Calculated properties

Task: estimate the PBEsol ΔSCF on r²SCAN+rVV10 geometries result for a surface Si atom (bonded to O and 2 Si, and to F of the adsorbate; 1.5 Å below the adsorbate-free surface's top heavy atom) beside reacted SF6 (split into F4S (with no bond to the surface) and 2 × F (on Si)) on (OH + H)/Si(100)-(2×1) (one pair per dimer, all OH on one side of the row) (coverage = 0.85/nm2) (remark: its lab check passed, but had no case like this; other products may be lower).
Answer: silicon 2p3/2 ionisation energy referred to the adsorbate-free surface's vacuum level after calibration against a single measured line 105.43 eV and ΔBE(Si 2p3/2) vs. the substrate peak 1.72 eV

Task: estimate the HSE06 ΔSCF on r²SCAN+rVV10 geometries result for a surface Si atom (bonded to 4 O; 2.9 Å below the surface's top heavy atom; one of 4 alike) of α-cristobalite SiO2(101) slab with a surface Cl density of 4.9 atoms/nm² (remark: its lab check passed, but had no case like this).
Answer: Si 2p3/2 binding energy (referenced to the vacuum level, calibrated to one measured line) 109.13 eV